PBE+D3(BJ) run on S3Sb4Se3 (#8) finished: atomic volume = 25.0 Å³/atom
PW91 run on GePd2Si (#4), (100) surface, 9.9 Å film (remark: doubtful: it includes the strain energy of another functional's geometry) finished: specific surface energy = 0.61 J/m2
PBEsol run on Ge3Sn (#160), phosphorus dopant on a germanium site (P_Ge) (next to 1 Ge and 3 Sn), 1 in 21 finished: lattice parameter along the a axis = 4.168 Å, unit-cell edge length c = 20.54 Å, average nearest-neighbor distance at the 4-coordinate dopant site = 2.532 Å, lattice volume change on a per-atom basis = -0.069 %
r2SCAN run on Te (tellurium) (#221), (001) surface, 9.6 Å film finished: electron work function = 4.55 eV; vs measured: Te (P3121): work function 4.7 eV (contact potential)
PBE run on RhCuAl4 (I422), (100) surface, 12.0 Å film finished: density of states within about 0.2 eV of the Fermi energy = 0.448 states/eV per atom
PBEsol run on IrNi2Cu (Pmmm) finished: lowest optical-branch frequency at the BZ center (negative for an imaginary mode) = 117.6 cm^-1
PBEsol run on ZnSiN2 (zinc silicon nitride) (#160) finished: atomic volume = 10.4 Å³/atom
PBE+D3(BJ) run on NbSe2 (niobium(IV) selenide) (#194) finished: lattice parameter along the a axis = 3.423 Å, unit-cell edge length c = 12.57 Å, theoretical density = 6.530 g/cm^3, mean NN distance = 2.594 Å, mean interlayer distance = 6.285 Å; vs measured: a = 3.442, c = 12.54 Å (2Ha-NbS2 type, 293 K), density 6.3 g/cm³ (2H)
PBE run on Al2Ru (#139), neutral interstitial hydrogen (H_i), 27-atom cell, Ru-rich finished: energy of formation = 0.89 eV
PBEsol run on Al3Ga2NP4 (#8) finished: atomic volume = 17.9 Å³/atom
LDA run on S3SeTaW (#156), vanadium dopant on a tantalum site, 1 in 4 finished: density of states within about 0.4 eV of the Fermi energy = 0.367 states/eV per atom, M_tot per cell = 0.001 Bohr magnetons, highest spin magnetic moment among all atomic sites = 0.001 Bohr magnetons
LAK run on Hf2S3Se3Sn, two-dimensional crystal (remark: doubtful: it includes the strain energy of another functional's geometry) finished: enthalpy of mixing from the two-dimensional end members SnSSe and HfSSe of the same structure type = 51.32 meV/atom